With r2SCAN+rVV10, we obtain for C30H26Cu3N4O10 in P-1 an electrons per atom (filled shells, N 2p) of 3.2, a band centre from the valence band top (filled shells, N 2p) of -5.97 eV, an electrons per atom (filled shells, H 1s) of 0.6, a band centre from the valence band top (filled shells, H 1s) of -6.54 eV, an electrons per atom (filled shells, Cu 3d) of 9.2 and a band centre from the valence band top (filled shells, Cu 3d) of -2.95 eV. With DFT (r2SCAN), we obtain for BO₉Tb₃W in P6₃, #173 an electrons per atom (filled shells, O 2p) of 4.9 and a band centre from the valence band top (filled shells, O 2p) of -2.08 eV. With DFT (r2SCAN), we obtain for MoO₆Sr₃ in P1, #1 an electrons per atom (filled shells, Mo 4d) of 3.3, a band centre from the valence band top (filled shells, Mo 4d) of -3.97 eV, an electrons per atom (filled shells, O 2p) of 5.1 and a band centre from the valence band top (filled shells, O 2p) of -1.76 eV. With DFT (r2SCAN), we obtain for CaIn₇Mg₃ in Cmcm, #63 an electrons per atom (filled shells, In 5s) of 1.4, a band centre from the Fermi level (filled shells, In 5s) of -5.15 eV, an electrons per atom (filled shells, In 5p) of 2.3 and a band centre from the Fermi level (filled shells, In 5p) of -2.88 eV. With r2SCAN+rVV10, we obtain for BaCuCrTe3 in Cmcm an electrons per atom (filled shells, Te 5s) of 1.8, a band centre from the Fermi level (filled shells, Te 5s) of -11.20 eV, an electrons per atom (filled shells, Te 5p) of 4.9 and a band centre from the Fermi level (filled shells, Te 5p) of -2.82 eV. Calculations on Co₂GaGe₂ in C2/c, #15 with DFT (r2SCAN) yield an electrons per atom (filled shells, Ge 4s) of 1.4, a band centre from the Fermi level (filled shells, Ge 4s) of -9.11 eV, an electrons per atom (filled shells, Ge 4p) of 2.8 and a band centre from the Fermi level (filled shells, Ge 4p) of -4.24 eV. With DFT (r2SCAN), we obtain for As₂O₆RbTl in C2/c, #15 an electrons per atom (filled shells, As 4s) of 0.6, a band centre from the valence band top (filled shells, As 4s) of -8.84 eV, an electrons per atom (filled shells, As 4p) of 1.3, a band centre from the valence band top (filled shells, As 4p) of -5.03 eV, an electrons per atom (filled shells, O 2p) of 4.9 and a band centre from the valence band top (filled shells, O 2p) of -2.72 eV. With DFT (r2SCAN), we obtain for Al₈Ga₂Pt in C2/m, #12 an electrons per atom (filled shells, Pt 5d) of 9.0, a band centre from the Fermi level (filled shells, Pt 5d) of -4.75 eV, an electrons per atom (filled shells, Ga 4s) of 1.1, a band centre from the Fermi level (filled shells, Ga 4s) of -6.31 eV, an electrons per atom (filled shells, Ga 4p) of 2.2 and a band centre from the Fermi level (filled shells, Ga 4p) of -3.91 eV. Calculations on C₃Te₂Y₆ in C2/m, #12 with DFT (r2SCAN) yield an electrons per atom (filled shells, Y 4d) of 1.9, an electrons per atom (filled shells, C 2p) of 3.4, a band centre from the Fermi level (filled shells, C 2p) of -2.03 eV, an electrons per atom (filled shells, Te 5s) of 1.6, a band centre from the Fermi level (filled shells, Te 5s) of -12.11 eV and an electrons per atom (filled shells, Te 5p) of 4.6. With r2SCAN+rVV10, we obtain for BaCu₂P₂Se₆ in P1̄, #2 an electrons per atom (filled shells, Ba 5p) of 6.0, a band centre from the valence band top (filled shells, Ba 5p) of -13.24 eV, an electrons per atom (filled shells, Cu 3d) of 9.8, a band centre from the valence band top (filled shells, Cu 3d) of -1.87 eV, an electrons per atom (filled shells, P 3p) of 3.0 and an electrons per atom (filled shells, Se 4p) of 4.6. With r2SCAN+rVV10, we obtain for BaAg2GeSe2S2 in C2 an electrons per atom (filled shells, Ge 4p) of 2.2, an electrons per atom (filled shells, Se 4p) of 4.8, a band centre from the valence band top (filled shells, Se 4p) of -3.42 eV, an electrons per atom (filled shells, S 3p) of 4.9 and a band centre from the valence band top (filled shells, S 3p) of -3.80 eV. Calculations on ErO₂S₃U₂ in I4/mmm, #139 with DFT (r2SCAN) yield an electrons per atom (filled shells, Er 5d) of 1.5, a band centre from the Fermi level (filled shells, Er 5d) of -4.12 eV, an electrons per atom (filled shells, U 6d) of 1.5, a band centre from the Fermi level (filled shells, U 6d) of -5.15 eV, an electrons per atom (filled shells, U 5f) of 2.9 and a band centre from the Fermi level (filled shells, U 5f) of -0.92 eV. With DFT (r2SCAN), we obtain for cubic ruthenium diselenide an electrons per atom (filled shells, Ru 4d) of 7.2, a band centre from the valence band top (filled shells, Ru 4d) of -1.57 eV, an electrons per atom (filled shells, Se 4p) of 4.1 and a band centre from the valence band top (filled shells, Se 4p) of -3.85 eV. With r2SCAN+rVV10, we obtain for Ba2CaAl2As4 in C2/m an electrons per atom (filled shells, Ba 5p) of 6.0, a band centre from the valence band top (filled shells, Ba 5p) of -13.67 eV, an electrons per atom (filled shells, Al 3p) of 1.9, an electrons per atom (filled shells, As 4s) of 1.6, a band centre from the valence band top (filled shells, As 4s) of -10.29 eV and an electrons per atom (filled shells, As 4p) of 4.4. Calculations on AgAu₆Zn₂ in P6̄2m, #189 with DFT (r2SCAN) yield an electrons per atom (filled shells, Ag 4d) of 9.8, a band centre from the Fermi level (filled shells, Ag 4d) of -4.73 eV, an electrons per atom (filled shells, Au 5d) of 9.8, a band centre from the Fermi level (filled shells, Au 5d) of -4.57 eV, an electrons per atom (filled shells, Zn 3d) of 10 and a band centre from the Fermi level (filled shells, Zn 3d) of -7.77 eV. With DFT (r2SCAN), we obtain for CuGa4Al in I4/mcm an electrons per atom (filled shells, Cu 3d) of 9.6, a band centre from the Fermi level (filled shells, Cu 3d) of -4.29 eV, an electrons per atom (filled shells, Ga 4s) of 1.2, a band centre from the Fermi level (filled shells, Ga 4s) of -5.98 eV, an electrons per atom (filled shells, Ga 4p) of 2.0 and a band centre from the Fermi level (filled shells, Ga 4p) of -4.29 eV. Calculations on CuC10N2H6I4Cl2 in P-1 with r2SCAN+rVV10 yield an electrons per atom (filled shells, Cu 3d) of 9.3, a band centre from the valence band top (filled shells, Cu 3d) of -2.49 eV, an electrons per atom (filled shells, C 2p) of 2.7, a band centre from the valence band top (filled shells, C 2p) of -5.38 eV, an electrons per atom (filled shells, N 2p) of 3.4 and a band centre from the valence band top (filled shells, N 2p) of -5.44 eV. With r2SCAN+rVV10, we obtain for C₂₃H₁₂OS₂ in C2, #5 an electrons per atom (filled shells, C 2p) of 2.7, a band centre from the valence band top (filled shells, C 2p) of -5.45 eV, an electrons per atom (filled shells, H 1s) of 0.7, a band centre from the valence band top (filled shells, H 1s) of -6.82 eV, an electrons per atom (filled shells, O 2p) of 4.5 and a band centre from the valence band top (filled shells, O 2p) of -4.74 eV. Calculations on TlPb8O4Br9 in P4/n with r2SCAN+rVV10 yield an electrons per atom (filled shells, Tl 6s) of 2.0, a band centre from the valence band top (filled shells, Tl 6s) of -3.47 eV, an electrons per atom (filled shells, Tl 6p) of 0.6, a band centre from the valence band top (filled shells, Tl 6p) of -2.04 eV, an electrons per atom (filled shells, Pb 6s) of 1.9 and a band centre from the valence band top (filled shells, Pb 6s) of -5.83 eV. With r2SCAN+rVV10, we obtain for GeLa₈S₃Se₄ in R3̄m, #166 an electrons per atom (filled shells, La 5d) of 2.1, an electrons per atom (filled shells, La 4f) of 0.2, a band centre from the Fermi level (filled shells, La 4f) of -2.34 eV, an electrons per atom (filled shells, Ge 4s) of 1.3, a band centre from the Fermi level (filled shells, Ge 4s) of -7.93 eV and an electrons per atom (filled shells, Ge 4p) of 2.9. Calculations on Ba₂BiPd₆ in C2/m, #12 with DFT (r2SCAN) yield an electrons per atom (filled shells, Bi 6p) of 3.5 and a band centre from the Fermi level (filled shells, Bi 6p) of -3.36 eV. Calculations on AuSn in P21/m with DFT (r2SCAN) yield an electrons per atom (filled shells, Au 5d) of 9.6, a band centre from the Fermi level (filled shells, Au 5d) of -5.02 eV, an electrons per atom (filled shells, Sn 5s) of 1.7, a band centre from the Fermi level (filled shells, Sn 5s) of -7.00 eV, an electrons per atom (filled shells, Sn 5p) of 2.5 and a band centre from the Fermi level (filled shells, Sn 5p) of -3.65 eV. With r2SCAN+rVV10, we obtain for Er6IrI10 in P-1 an electrons per atom (filled shells, Er 5d) of 2.0, an electrons per atom (filled shells, Ir 5d) of 7.8, a band centre from the valence band top (filled shells, Ir 5d) of -3.05 eV, an electrons per atom (filled shells, I 5p) of 5.3 and a band centre from the valence band top (filled shells, I 5p) of -4.17 eV. Calculations on CsV3F9 in P6/mmm with r2SCAN+U yield an electrons per atom (filled shells, Cs 5p) of 6.0, a band centre from the Fermi level (filled shells, Cs 5p) of -9.04 eV, an electrons per atom (filled shells, V 3d) of 3.1, a band centre from the Fermi level (filled shells, V 3d) of -2.72 eV, an electrons per atom (filled shells, F 2p) of 5.7 and a band centre from the Fermi level (filled shells, F 2p) of -6.32 eV. Calculations on FMgMn₅O₉ in P1, #1 with r2SCAN+U yield an electrons per atom (filled shells, Mn 3d) of 4.9, a band centre from the valence band top (filled shells, Mn 3d) of -3.78 eV, an electrons per atom (filled shells, O 2p) of 5.0, a band centre from the valence band top (filled shells, O 2p) of -3.30 eV, an electrons per atom (filled shells, F 2p) of 5.7 and a band centre from the valence band top (filled shells, F 2p) of -4.46 eV. Calculations on Co₂Si₇U₃ in Cmmm, #65 with DFT (r2SCAN) yield an electrons per atom (filled shells, U 6d) of 3.1, a band centre from the Fermi level (filled shells, U 6d) of -3.74 eV, an electrons per atom (filled shells, U 5f) of 2.9, a band centre from the Fermi level (filled shells, U 5f) of -0.85 eV, an electrons per atom (filled shells, Co 3d) of 8.0 and a band centre from the Fermi level (filled shells, Co 3d) of -2.41 eV. Calculations on SrMnNpO5 in P-1 with r2SCAN+U yield an electrons per atom (filled shells, Mn 3d) of 5.1, a band centre from the valence band top (filled shells, Mn 3d) of -2.70 eV, an electrons per atom (filled shells, Np 6d) of 1.7, a band centre from the valence band top (filled shells, Np 6d) of -4.37 eV, an electrons per atom (filled shells, Np 5f) of 3.6 and a band centre from the valence band top (filled shells, Np 5f) of -2.38 eV. Calculations on Ag₆SbZn in P1̄, #2 with DFT (r2SCAN) yield an electrons per atom (filled shells, Sb 5p) of 3.9 and a band centre from the Fermi level (filled shells, Sb 5p) of -3.35 eV. With r2SCAN+rVV10, we obtain for AsTe₃Y₃ in P6₃/m, #176 an electrons per atom (filled shells, Y 4d) of 1.8, an electrons per atom (filled shells, As 4s) of 1.6, a band centre from the valence band top (filled shells, As 4s) of -10.20 eV, an electrons per atom (filled shells, As 4p) of 4.1, a band centre from the valence band top (filled shells, As 4p) of -2.11 eV and an electrons per atom (filled shells, Te 5s) of 1.7. Calculations on BaInLaS₄ in P2₁/m, #11 with r2SCAN+rVV10 yield an electrons per atom (filled shells, Ba 5p) of 6.0, a band centre from the valence band top (filled shells, Ba 5p) of -12.51 eV, an electrons per atom (filled shells, La 5d) of 1.7, an electrons per atom (filled shells, La 4f) of 0.2, a band centre from the valence band top (filled shells, La 4f) of -1.47 eV and an electrons per atom (filled shells, In 5s) of 0.9. Calculations on CoFeS2 in Aem2 with r2SCAN+rVV10 yield an electrons per atom (filled shells, Co 3d) of 7.6, a band centre from the valence band top (filled shells, Co 3d) of -2.23 eV, an electrons per atom (filled shells, Fe 3d) of 6.5, a band centre from the valence band top (filled shells, Fe 3d) of -3.30 eV, an electrons per atom (filled shells, S 3p) of 4.7 and a band centre from the valence band top (filled shells, S 3p) of -4.03 eV. With r2SCAN+rVV10, we obtain for BaB2Te2S6 in P-1 an electrons per atom (filled shells, Ba 5p) of 6.0, a band centre from the valence band top (filled shells, Ba 5p) of -12.42 eV, an electrons per atom (filled shells, B 2p) of 2.3, an electrons per atom (filled shells, Te 5s) of 1.9, a band centre from the valence band top (filled shells, Te 5s) of -11.28 eV and an electrons per atom (filled shells, Te 5p) of 3.6.